We ran r2SCAN+rVV10 on the etch step (*O)3Si(OH) + H2O(g) → (*O)2Si(OH)2 + *OH (H2O breaking the Si-O back bond) on α-quartz SiO2(10-10) with 7.6 × 10¹⁴ vicinal silanols cm⁻² (simulation box with 1.31 nm² in-plane area) (remark: not checked against measurements) and found that its adsorption energy E_ads before reaction (negative = exothermic) is -0.66 eV, its ΔE (separated reactants → product) is 0.03 eV and its net energy change from non-interacting reactants to product at the preferred site among those tested is -0.13 eV.